Relaxed structures from a DFT study of interstitial H near the interface of monoclinic ZrO2(001) on amorphous SiO2

They can include metastable forms and reference structures, such as a clean host or a free molecule. Learned potentials proposed many of the starting structures, and made any amorphous part.

A periodic cell (HO178Si39Zr50, charge -1), relaxed in r2SCAN:
268
Lattice="11.5549 0 0 0.1303 11.6515 0 0 0 26.6745" pbc="T T T"
O 10.585 1.821 0.113
O 0.527 4.09 0.064
O 2.89 8.675 0.101
O 8.005 8.89 0.126
O 3.453 11.379 0.056
O 1.143 6.798 0.181
O 6.193 4.144 0.295
O 2.781 2.253 0.491
O 0.59 9.379 0.482
O 7.497 0.248 0.627
O 9.764 5.334 0.578
Zr 5.727 11.462 0.653
O 5.464 7.021 0.832
Zr 3.525 6.796 1.018
Zr 10.075 9.065 0.979
Zr 0.792 2.24 1.24
Zr 7.811 4.523 1.206
Zr 9.183 0.778 1.402
Zr 4.754 3.181 1.359
Zr 2.426 10.164 1.548
Zr 0.144 5.623 1.589
Zr 6.869 8.023 1.677
O 1.199 0.304 1.791
O 8.379 2.716 1.804
O 3.646 4.881 1.776
O 5.909 9.786 1.898
O 10.753 7.421 2.035
O 5.51 1.458 2.367
O 10.199 10.776 2.416
O 7.813 6.199 2.473
O 0.92 3.802 2.564
O 3.319 8.444 2.598
O 8.692 8.722 2.739
O 10.907 1.75 2.768
O 6.347 4.046 2.83
O 1.764 6.324 2.801
O 3.9 11.051 2.778
O 3.543 2.846 3.24
O 8.193 0.566 3.298
O 10.436 5.167 3.268
O 1.245 9.804 3.276
O 5.95 7.643 3.538
Zr 0.222 -0.001 3.685
Zr 7.203 2.324 3.703
Zr 2.66 4.636 3.727
Zr 9.586 7.03 3.739
Zr 4.89 9.427 3.771
Zr 4.013 1.053 4.035
Zr 1.801 8.001 4.149
Zr 8.746 10.389 4.106
Zr 10.952 3.382 4.178
Zr 6.383 5.726 4.183
O 1.96 0.766 4.447
O 8.936 3.057 4.534
O 4.373 5.418 4.501
O 6.724 10.118 4.482
O 11.338 7.6 4.606
O 5.908 1.331 5.055
O 1.318 3.661 5.138
O 8.289 5.978 5.145
O 10.633 10.639 5.074
O 3.679 8.315 5.192
O 11.257 1.477 5.382
O 6.67 3.808 5.417
O 2.097 6.12 5.441
O 9.045 8.453 5.403
O 4.429 10.809 5.377
O 3.625 2.077 5.931
O 1.382 9.071 5.94
O 10.585 4.426 6
O 8.356 11.409 5.955
O 6.012 6.637 6.095
Zr 1.614 1.745 6.337
Zr 6.346 11.054 6.337
Zr 8.553 4.088 6.394
Zr 3.97 6.405 6.421
Zr 10.95 8.693 6.386
Zr 9.988 0.421 6.746
Zr 5.363 2.768 6.745
Zr 0.789 5.101 6.822
Zr 7.769 7.405 6.817
Zr 3.144 9.733 6.78
O 6.783 9.196 7.13
O 2.194 11.549 7.102
O 9.069 2.266 7.185
O 4.416 4.569 7.184
O 11.436 6.917 7.281
O 6.26 1.067 7.697
O 10.973 10.372 7.689
O 1.669 3.389 7.768
O 8.65 5.707 7.817
O 4.042 8.03 7.811
O 0.124 1.295 8.013
O 7.089 3.652 8.044
O 4.84 10.608 7.982
O 2.485 5.966 8.087
O 9.447 8.262 8.07
O 2.02 9.376 8.545
O 8.892 0.095 8.562
O 4.307 2.451 8.59
O 11.244 4.75 8.682
O 6.73 7.103 8.739
Zr 7.989 1.9 8.969
Zr 3.36 4.249 9.038
Zr 5.732 8.894 9.003
Zr 1.127 11.218 8.958
Zr 10.333 6.583 9.125
Zr 4.746 0.612 9.344
Zr 0.178 2.926 9.441
Zr 9.474 9.927 9.398
Zr 7.169 5.261 9.487
Zr 2.534 7.629 9.501
O 2.744 0.251 9.758
O 7.469 9.642 9.758
O 9.733 2.446 9.949
O 5.153 4.931 9.913
O 0.554 7.174 9.975
O 6.643 0.867 10.312
O 11.355 10.235 10.264
O 2.055 3.207 10.39
O 4.463 7.815 10.447
O 9.039 5.465 10.482
O 0.489 1.014 10.634
O 7.419 3.33 10.606
O 5.202 10.324 10.577
O 2.876 5.649 10.689
O 9.792 8.022 10.761
O 4.364 1.643 11.152
O 2.14 8.966 11.154
O 9.049 11.072 11.195
O 11.356 3.906 11.335
Zr 2.346 1.253 11.649
O 6.761 6.173 11.557
Zr 9.302 3.65 11.683
Zr 4.758 5.981 11.698
Zr 7.13 10.565 11.678
Zr 0.14 8.358 11.769
Zr 10.706 0.01 11.919
Zr 6.183 2.238 11.869
Zr 3.89 9.574 11.971
Zr 1.588 4.65 12.118
Zr 8.51 7.089 12.364
O 7.571 8.822 12.378
O 3.067 11.265 12.44
O 5.053 3.901 12.559
O 1.511 6.963 12.598
O 11.078 9.941 12.771
O 9.703 1.685 12.922
O 7.272 0.709 12.96
O 2.607 2.959 13.004
O 7.672 3.117 13.146
O 4.035 7.816 13.081
O 5.508 10.659 13.148
O 0.722 0.682 13.235
O 9.469 4.974 13.156
O 10.608 7.127 13.192
O 3.324 5.485 13.341
Si 2.743 6.977 13.646
O 4.79 1.644 13.747
Si 4.08 3.189 13.683
O 0.498 4.87 13.726
Si 8.297 1.742 13.754
Si 10.684 5.664 14
Si 5.058 0.072 14.33
O 8.235 6.995 14.328
O 1.606 9.924 14.319
Si 0.876 11.408 14.553
O 4.166 3.785 15.143
O 2.264 7.484 15.106
O 10.919 11.178 15.135
O 3.973 11.1 15.158
O 8.221 1.699 15.376
O 9.086 9.272 15.423
O 6.176 0.245 15.461
O 10.492 5.477 15.592
Si 1.598 8.882 15.587
Si 8.328 7.84 15.688
O 1.582 0.406 15.794
O 11.603 8.77 16.003
Si 10.428 9.906 16.033
O 6.819 8.135 16.125
Si 6.918 1.36 16.35
Si 2.946 11.168 16.389
O 6.019 2.692 16.622
Si 4.663 3.608 16.675
O 2.448 9.655 16.737
O 9.141 7.115 16.917
Si 10.312 6.014 17.111
O 4.871 5.056 17.318
O 3.43 2.85 17.393
O 4.626 7.738 17.453
O 10.207 10.408 17.537
O 0.155 6.674 17.6
Si 6.176 8.271 17.601
O 3.421 0.231 17.686
O 7.246 0.672 17.766
O 6.365 9.851 17.973
O 10.028 4.854 18.249
O 2.635 6.108 18.218
Si 4.248 6.317 18.18
Si 3.045 1.652 18.387
O 6.878 7.309 18.648
O 1.47 1.658 18.721
Si 1.192 6.466 18.826
Si 7.035 11.07 18.781
Si 10.074 10.696 19.116
O 10.732 0.421 19.448
O 8.487 10.752 19.467
O 3.987 1.794 19.677
Si 10.719 4.482 19.709
O 4.818 6.34 19.671
O 1.29 7.833 19.671
Si 0.306 1.508 19.847
O 0.573 5.298 19.768
O 11.08 2.916 19.919
O 5.915 11.471 19.882
O 10.808 9.519 19.959
Si 6.266 7.004 20.256
O 7.367 5.763 20.494
Si 0.698 9.043 20.526
O 1.775 10.265 20.473
H 6.566 8.427 20.597
Si 4.801 0.817 20.678
O 9.768 4.877 20.957
O 1.08 1.039 21.224
O 3.613 0.069 21.542
O 5.819 1.73 21.521
Si 8.296 5.107 21.6
Si 2.145 11.389 21.594
O 5.603 6.905 21.873
O 7.701 3.641 22.107
O 5.152 4.197 22.075
O 0.539 8.607 22.087
Si 6.219 3.03 22.379
Si 5.079 5.696 22.72
O 8.384 6.115 22.905
O 1.697 10.745 23.046
O 3.575 5.82 23.27
Si 0.761 9.445 23.448
O 6.047 2.469 23.916
O 10.886 9.901 24.032
O 6.048 5.658 24.062
Si 7.397 6.518 24.136
O 10.157 0.68 24.411
O 1.694 4.665 24.447
O 7.133 8.099 24.395
O 11.301 2.969 24.486
O 8.363 10.381 24.538
O 3.534 1.396 24.623
O 1.368 8.508 24.629
Si 3.215 5.137 24.678
O 10.762 5.491 24.837
Si 4.815 2.398 24.933
Si 9.87 10.819 24.86
O 4.113 3.838 25.086
Si 0.305 4.35 25.128
Si 11.161 1.583 25.26
Si 7.341 9.399 25.343
O 8.176 6.004 25.504
O 1.111 1.024 25.69
O 6.022 10.225 25.766
O 3.431 6.166 25.859
Si 9.751 6.222 25.862
Si 2.745 1.055 26.001
O 10.188 7.744 26.064
Si 1.392 8.281 26.226
O 5.255 1.787 26.394
O 10.025 10.83 26.481

A periodic cell (HO178Si39Zr50, charge +1), relaxed in r2SCAN:
268
Lattice="11.5549 0 0 0.1303 11.6515 0 0 0 26.6745" pbc="T T T"
O 0.588 4.123 0.048
O 10.627 1.857 0.104
O 2.929 8.71 0.086
O 8.052 8.915 0.103
O 3.511 11.418 0.067
O 1.219 6.799 0.212
O 6.242 4.198 0.312
O 2.824 2.299 0.496
O 9.772 5.348 0.539
O 0.626 9.384 0.497
O 7.533 0.276 0.613
Zr 5.764 11.489 0.673
O 5.518 7.071 0.758
Zr 3.591 6.825 0.977
Zr 10.115 9.08 0.988
Zr 0.83 2.251 1.244
Zr 7.859 4.521 1.243
Zr 9.222 0.79 1.402
Zr 4.799 3.215 1.397
Zr 2.461 10.181 1.55
Zr 0.171 5.628 1.595
Zr 6.903 8.044 1.67
O 1.237 0.32 1.792
O 8.411 2.71 1.827
O 3.687 4.928 1.774
O 5.951 9.811 1.901
O 10.773 7.422 2.035
O 5.533 1.461 2.374
O 10.228 10.78 2.416
O 7.83 6.211 2.476
O 0.938 3.811 2.562
O 3.34 8.436 2.58
O 8.719 8.726 2.737
O 10.932 1.752 2.765
O 6.374 4.039 2.847
O 1.752 6.317 2.835
O 3.927 11.05 2.788
O 3.566 2.861 3.237
O 10.426 5.155 3.245
O 8.206 0.553 3.29
O 1.273 9.81 3.274
O 5.945 7.633 3.502
Zr 0.24 0 3.685
Zr 7.226 2.309 3.719
Zr 2.672 4.647 3.737
Zr 9.601 7.026 3.741
Zr 4.906 9.424 3.772
Zr 4.026 1.061 4.038
Zr 1.812 8.004 4.143
Zr 8.762 10.388 4.108
Zr 10.964 3.383 4.175
Zr 6.395 5.734 4.187
O 1.977 0.77 4.449
O 4.389 5.408 4.519
O 6.741 10.09 4.5
O 8.953 3.039 4.553
O 11.35 7.59 4.613
O 5.917 1.327 5.062
O 1.325 3.664 5.136
O 10.644 10.639 5.074
O 8.298 5.976 5.15
O 3.688 8.315 5.187
O 11.269 1.475 5.383
O 6.685 3.805 5.431
O 9.059 8.448 5.414
O 4.443 10.806 5.384
O 2.115 6.117 5.459
O 3.632 2.087 5.927
O 1.389 9.07 5.939
O 8.363 11.422 5.948
O 10.593 4.438 5.993
O 6.021 6.661 6.085
Zr 1.625 1.743 6.335
Zr 6.357 11.045 6.34
Zr 8.565 4.083 6.399
Zr 3.983 6.399 6.428
Zr 10.964 8.684 6.389
Zr 9.995 0.419 6.739
Zr 5.369 2.768 6.747
Zr 0.794 5.1 6.819
Zr 7.78 7.402 6.822
Zr 3.151 9.728 6.775
O 2.197 11.543 7.107
O 9.086 2.267 7.209
O 4.434 4.573 7.208
O 6.813 9.202 7.165
O 11.447 6.914 7.302
O 6.262 1.064 7.705
O 10.972 10.37 7.689
O 1.665 3.388 7.766
O 8.649 5.703 7.829
O 4.042 8.027 7.814
O 0.124 1.289 8.016
O 4.847 10.595 7.99
O 7.091 3.645 8.055
O 2.487 5.954 8.107
O 9.454 8.249 8.092
O 2.011 9.358 8.546
O 8.876 0.075 8.56
O 4.292 2.435 8.584
O 11.226 4.734 8.683
O 6.708 7.079 8.738
Zr 1.115 11.197 8.945
Zr 7.986 1.887 8.967
Zr 3.352 4.233 9.043
Zr 5.724 8.877 9.006
Zr 10.332 6.566 9.13
Zr 4.746 0.6 9.335
Zr 0.165 2.915 9.43
Zr 9.459 9.921 9.393
Zr 7.153 5.248 9.484
Zr 2.519 7.616 9.497
O 2.743 0.214 9.757
O 7.472 9.573 9.814
O 5.142 4.91 9.945
O 9.726 2.426 9.979
O 0.544 7.154 10.002
O 6.638 0.842 10.32
O 11.339 10.203 10.266
O 2.025 3.196 10.381
O 9.012 5.456 10.508
O 4.442 7.795 10.458
O 0.479 0.987 10.627
O 7.409 3.316 10.609
O 5.205 10.302 10.592
O 2.855 5.627 10.723
O 9.777 7.977 10.806
O 4.352 1.643 11.137
O 2.122 8.944 11.168
O 9.036 11.06 11.197
O 11.336 3.921 11.348
Zr 2.337 1.207 11.614
O 6.745 6.188 11.594
Zr 9.286 3.646 11.68
Zr 4.739 5.961 11.714
Zr 7.132 10.527 11.69
Zr 0.131 8.351 11.78
Zr 6.177 2.215 11.856
Zr 10.824 11.648 11.904
Zr 3.876 9.546 11.967
Zr 1.563 4.629 12.117
Zr 8.506 7.07 12.361
O 7.634 8.816 12.48
O 3.073 11.243 12.455
O 5.034 3.869 12.593
O 1.476 6.961 12.661
O 11.069 9.934 12.784
O 9.702 1.665 12.929
O 2.561 2.91 12.946
O 7.261 0.681 12.972
O 7.667 3.098 13.14
O 4.021 7.793 13.099
O 0.695 0.636 13.246
O 9.437 4.984 13.187
O 5.521 10.589 13.177
O 10.563 7.147 13.267
O 3.302 5.457 13.372
Si 4.027 3.094 13.628
O 4.794 1.586 13.696
Si 8.292 1.722 13.741
Si 2.734 6.952 13.672
O 0.477 4.854 13.773
Si 10.674 5.663 13.994
Si 5.058 0.039 14.313
O 1.592 9.875 14.345
O 8.14 6.933 14.44
Si 0.841 11.353 14.549
O 3.923 3.535 15.138
O 3.95 11.11 15.14
O 2.314 7.459 15.164
O 10.889 11.082 15.155
O 8.214 1.687 15.37
O 6.15 0.233 15.485
O 10.438 5.546 15.623
Si 1.645 8.862 15.625
O 9.109 9.114 15.67
O 1.526 0.366 15.807
Si 8.258 7.757 15.758
O 0.103 8.718 16.102
Si 10.483 9.846 16.118
Si 6.903 1.376 16.323
Si 2.94 11.196 16.378
O 6.873 7.921 16.523
O 6.007 2.728 16.55
Si 4.617 3.585 16.577
O 2.504 9.663 16.759
O 4.795 5.167 16.881
Si 10.442 5.815 17.184
O 9.066 6.869 17.167
O 3.46 0.315 17.629
O 3.522 2.979 17.593
O 10.281 10.403 17.601
O 0.191 6.6 17.671
O 7.239 0.748 17.78
O 4.654 7.736 17.764
Si 6.144 8.366 17.889
Si 4.255 6.17 18.033
H 8.55 6.97 17.99
O 6.396 9.937 18.024
O 10.149 4.692 18.324
O 2.672 6.06 18.256
Si 3.104 1.678 18.441
O 1.527 1.667 18.767
Si 7.097 11.172 18.825
Si 1.249 6.433 18.897
O 6.835 7.624 19.184
Si 10.147 10.698 19.173
O 5.053 5.686 19.352
O 10.824 0.394 19.529
O 8.546 10.793 19.476
O 1.332 7.808 19.706
O 4.014 1.727 19.756
Si 10.857 4.391 19.816
O 0.681 5.241 19.83
Si 0.418 1.454 19.933
O 10.85 9.487 19.996
O 6.006 11.483 19.969
O 11.183 2.851 20.08
Si 6.252 6.42 20.135
O 7.506 5.448 20.37
O 1.846 10.224 20.519
Si 0.746 9.024 20.577
Si 4.857 0.8 20.767
O 9.9 4.865 21.024
O 1.21 0.991 21.286
O 5.864 1.756 21.576
Si 8.421 5.006 21.642
O 5.602 6.867 21.554
O 3.845 11.644 21.624
Si 2.241 11.325 21.666
O 5.337 4.264 22.055
O 0.571 8.574 22.121
O 7.834 3.585 22.208
Si 6.314 3.028 22.443
Si 5.133 5.759 22.659
O 8.374 6.196 22.756
O 1.77 10.682 23.096
O 3.629 5.878 23.168
Si 0.787 9.415 23.491
O 6.117 2.51 23.967
O 6.088 5.908 23.953
O 10.915 9.909 24.035
Si 7.5 6.654 24.071
O 7.261 8.229 24.3
O 10.248 0.708 24.396
O 1.747 4.734 24.397
O 11.388 2.998 24.471
O 8.408 10.494 24.549
O 3.583 1.453 24.636
Si 3.263 5.211 24.617
O 1.378 8.459 24.648
O 10.825 5.518 24.812
Si 9.932 10.867 24.87
Si 4.854 2.456 24.96
O 4.188 3.921 24.978
Si 0.376 4.386 25.116
Si 11.228 1.622 25.261
Si 7.403 9.486 25.341
O 8.261 6.067 25.379
O 1.168 1.051 25.7
O 3.496 6.249 25.778
Si 9.813 6.249 25.839
O 6.06 10.264 25.758
Si 2.799 1.093 26.019
O 10.259 7.763 26.064
Si 1.427 8.282 26.251
O 5.287 1.858 26.418
O 10.085 10.859 26.488

A periodic cell (HO178Si39Zr50, net moment 1 μB), relaxed in r2SCAN:
268
Lattice="11.5549 0 0 0.1303 11.6515 0 0 0 26.6745" pbc="T T T"
O 0.557 4.119 0.049
O 10.602 1.851 0.101
O 2.907 8.707 0.087
O 8.027 8.914 0.105
O 3.485 11.413 0.062
O 1.186 6.804 0.198
O 6.22 4.191 0.305
O 2.8 2.293 0.494
O 9.754 5.349 0.542
O 0.605 9.386 0.49
O 7.512 0.272 0.612
Zr 5.74 11.488 0.67
O 5.486 7.066 0.775
Zr 3.555 6.821 0.989
Zr 10.093 9.08 0.983
Zr 0.806 2.251 1.239
Zr 7.836 4.522 1.234
Zr 9.2 0.788 1.397
Zr 4.778 3.211 1.389
Zr 2.439 10.18 1.548
Zr 0.151 5.631 1.59
Zr 6.88 8.041 1.669
O 1.214 0.319 1.787
O 8.391 2.712 1.817
O 3.665 4.919 1.769
O 5.929 9.808 1.897
O 10.755 7.425 2.03
O 5.515 1.461 2.368
O 10.208 10.781 2.41
O 7.811 6.211 2.471
O 0.921 3.812 2.558
O 3.321 8.441 2.581
O 8.7 8.726 2.735
O 10.912 1.754 2.76
O 6.355 4.04 2.84
O 1.745 6.322 2.818
O 3.909 11.053 2.781
O 3.552 2.862 3.236
O 10.414 5.16 3.243
O 8.191 0.557 3.287
O 1.253 9.812 3.272
O 5.933 7.638 3.507
Zr 0.222 0.003 3.683
Zr 7.209 2.313 3.715
Zr 2.655 4.647 3.733
Zr 9.583 7.029 3.739
Zr 4.889 9.428 3.77
Zr 4.01 1.061 4.037
Zr 1.796 8.005 4.144
Zr 8.745 10.39 4.106
Zr 10.949 3.385 4.174
Zr 6.379 5.734 4.185
O 1.96 0.772 4.441
O 8.937 3.045 4.542
O 4.372 5.412 4.51
O 6.724 10.096 4.492
O 11.334 7.591 4.606
O 5.903 1.329 5.056
O 1.311 3.665 5.13
O 8.283 5.978 5.143
O 10.628 10.642 5.068
O 3.674 8.317 5.185
O 11.253 1.477 5.376
O 6.67 3.807 5.423
O 2.098 6.12 5.448
O 9.044 8.449 5.41
O 4.427 10.809 5.378
O 3.618 2.083 5.925
O 1.374 9.068 5.935
O 8.347 11.418 5.944
O 10.577 4.436 5.987
O 6.006 6.656 6.083
Zr 1.608 1.743 6.335
Zr 6.341 11.045 6.34
Zr 8.549 4.084 6.398
Zr 3.965 6.402 6.426
Zr 10.948 8.681 6.392
Zr 9.98 0.417 6.74
Zr 5.356 2.768 6.746
Zr 0.779 5.102 6.82
Zr 7.764 7.402 6.822
Zr 3.136 9.729 6.778
O 2.18 11.542 7.095
O 9.068 2.264 7.196
O 4.421 4.574 7.198
O 6.793 9.201 7.154
O 11.431 6.915 7.296
O 6.247 1.062 7.696
O 10.958 10.366 7.683
O 1.653 3.386 7.755
O 8.634 5.704 7.816
O 4.029 8.025 7.811
O 0.109 1.286 8.006
O 7.08 3.645 8.049
O 4.831 10.595 7.982
O 2.473 5.955 8.096
O 9.437 8.248 8.091
O 1.999 9.361 8.541
O 8.866 0.074 8.554
O 4.286 2.441 8.579
O 11.219 4.737 8.672
O 6.702 7.084 8.736
Zr 1.099 11.198 8.945
Zr 7.976 1.887 8.968
Zr 3.345 4.24 9.042
Zr 5.712 8.879 9.008
Zr 10.312 6.567 9.143
Zr 4.73 0.602 9.333
Zr 0.151 2.918 9.426
Zr 9.447 9.917 9.4
Zr 7.15 5.249 9.488
Zr 2.508 7.617 9.505
O 2.726 0.225 9.741
O 7.455 9.589 9.799
O 5.138 4.914 9.94
O 9.713 2.424 9.962
O 0.534 7.147 9.997
O 6.625 0.847 10.31
O 11.328 10.209 10.26
O 2.02 3.199 10.364
O 9.013 5.427 10.472
O 4.44 7.801 10.455
O 0.464 0.99 10.619
O 7.396 3.314 10.602
O 5.185 10.309 10.583
O 2.857 5.637 10.705
O 9.768 7.973 10.81
O 4.339 1.642 11.128
O 2.112 8.94 11.162
O 9.023 11.064 11.191
O 11.327 3.911 11.326
Zr 2.32 1.214 11.612
O 6.747 6.178 11.608
Zr 9.276 3.654 11.676
Zr 4.74 5.964 11.718
Zr 7.112 10.544 11.685
Zr 0.107 8.333 11.789
Zr 6.164 2.219 11.855
Zr 10.812 11.646 11.908
Zr 3.866 9.547 11.967
Zr 1.556 4.636 12.102
O 3.052 11.243 12.434
Zr 8.477 7.093 12.468
O 7.591 8.836 12.461
O 5.021 3.871 12.584
O 1.476 6.952 12.639
O 11.048 9.925 12.772
O 9.688 1.669 12.919
O 2.551 2.915 12.932
O 7.249 0.691 12.963
O 7.652 3.103 13.133
O 4.012 7.793 13.092
O 0.688 0.642 13.233
O 9.43 4.976 13.181
O 5.5 10.609 13.164
O 10.57 7.123 13.275
O 3.299 5.461 13.362
Si 4.013 3.101 13.625
O 4.771 1.591 13.687
Si 8.28 1.73 13.738
O 0.474 4.839 13.727
Si 2.722 6.953 13.667
Si 10.667 5.631 14.022
Si 5.041 0.046 14.315
O 1.576 9.891 14.332
O 8.167 7.007 14.465
Si 0.829 11.369 14.549
O 3.909 3.55 15.129
O 2.281 7.472 15.143
O 3.937 11.101 15.134
O 10.873 11.114 15.134
O 8.202 1.696 15.363
O 6.132 0.258 15.477
O 10.485 5.414 15.619
Si 1.601 8.871 15.613
O 9.043 9.207 15.652
O 1.526 0.383 15.795
Si 8.334 7.746 15.875
O 11.612 8.744 16.063
Si 10.434 9.878 16.101
Si 6.888 1.399 16.32
Si 2.925 11.191 16.372
O 5.994 2.752 16.529
O 6.877 7.911 16.535
Si 4.601 3.604 16.573
O 2.465 9.666 16.747
O 4.767 5.18 16.882
O 9.175 6.987 17.067
Si 10.377 5.91 17.152
O 3.448 0.308 17.622
O 3.51 2.972 17.573
O 0.223 6.589 17.597
O 10.312 10.459 17.588
O 4.652 7.755 17.735
O 7.212 0.78 17.778
Si 6.158 8.375 17.887
Si 4.249 6.203 18.033
O 6.383 9.967 17.975
O 10.128 4.758 18.309
O 2.671 6.082 18.278
Si 3.091 1.677 18.426
O 1.516 1.662 18.753
Si 7.077 11.178 18.799
Si 1.221 6.465 18.856
Si 10.133 10.745 19.155
O 5.049 5.716 19.35
O 6.721 7.757 19.293
O 8.53 10.821 19.45
O 10.784 0.456 19.526
O 1.304 7.86 19.648
O 4.004 1.733 19.74
Si 10.823 4.454 19.777
O 0.641 5.317 19.839
H 9.629 7.323 19.807
Si 0.395 1.502 19.915
O 11.197 2.913 20.043
O 10.842 9.563 20.014
O 5.989 11.483 19.956
Si 6.216 6.483 20.152
O 7.457 5.496 20.402
Si 0.736 9.055 20.548
O 1.843 10.252 20.508
Si 4.845 0.804 20.75
O 9.867 4.851 21.026
O 1.186 1.024 21.273
O 3.694 0.02 21.622
O 5.852 1.758 21.565
Si 8.395 5.027 21.634
O 5.546 6.874 21.587
Si 2.219 11.359 21.649
O 5.279 4.251 22.066
O 0.576 8.591 22.097
O 7.794 3.608 22.21
Si 6.284 3.034 22.433
Si 5.098 5.75 22.665
O 8.365 6.196 22.781
O 1.742 10.713 23.084
O 3.599 5.874 23.193
Si 0.776 9.43 23.466
O 6.087 2.505 23.96
O 6.064 5.88 23.96
O 10.897 9.906 24.021
Si 7.47 6.638 24.077
O 7.22 8.213 24.315
O 10.22 0.702 24.393
O 1.721 4.724 24.409
O 11.356 2.995 24.471
O 8.387 10.476 24.544
O 3.558 1.447 24.634
Si 3.237 5.201 24.631
O 1.366 8.481 24.637
O 10.794 5.515 24.814
Si 9.911 10.856 24.859
Si 4.831 2.449 24.954
O 4.159 3.91 25.001
Si 0.344 4.381 25.115
Si 11.201 1.615 25.256
Si 7.377 9.477 25.339
O 8.226 6.063 25.4
O 1.143 1.05 25.698
O 3.467 6.237 25.796
Si 9.784 6.248 25.839
O 6.038 10.264 25.757
Si 2.774 1.089 26.014
O 10.229 7.763 26.058
Si 1.406 8.287 26.238
O 5.265 1.847 26.413
O 10.062 10.853 26.479
